Computed values

1. LaB$_6$ (Pm$\bar{3}$m), neutral missing lanthanum atom (V$_\text{La}$), calculated in a cell of 28 atoms: PBEsol mean radial displacement of the defect's first coordination shell (positive outward) -0.008 Å, maximum change in position of a host atom 0.012 Å
2. SnZnAsSb (R3m), neutral missing arsenic atom (V$_\text{As}$), calculated in a cell of 28 atoms: PBE DOS within ~0.4 eV of E$_F$ 0.142 states/eV per atom
3. TlNa$_3$Te$_3$ (Pm$\bar{3}$m): PBE (remark: doubtful) DOS within ~0.4 eV of E$_F$ 0.489 states/eV per atom
4. Ga2S2Se (Imm2), (100) surface, 3.7 Å film: HSE06@PBE EA 3.30 eV